GaBiO4 (space group Cmmm, orthorhombic), [100], [001] shear strain component = +6.75% / HSE06 hybrid DFT / computed energy band gap 1.12 eV
CaNiN (space group P42/mmc, tetragonal) / HSE12s / computed energy band gap 0.00 eV
Rb2InBiI6 (space group R3), at 4 GPa / optB88-vdW / computed energy band gap 1.42 eV
SnSe2 (space group I-42d, tetragonal), -3% uniaxial deformation along [110] / DD-RSH-CAM / computed energy band gap 2.65 eV [measured: unstrained SnSe2 (phase not stated): band gap = 1.0 eV (single crystal, indirect)]
orthorhombic PbCl2, P = 4 GPa / DFT-LDA / computed energy band gap 3.38 eV [measured: PbCl2 (orthorhombic, Pnma) at ambient pressure: band gap = 4.88 eV (298 K)]
CaLa3Pd2Zn4 (space group C2, monoclinic) / HISS / computed energy band gap 0.00 eV
Lu2BiAsO8 (space group C2, monoclinic), -1.2% equibiaxial strain in (001) / r2SCAN meta-GGA / computed energy band gap 1.98 eV
In5AlAs2Sb4 (space group P3m1) / DFT (PBEsol) / computed energy band gap 0.00 eV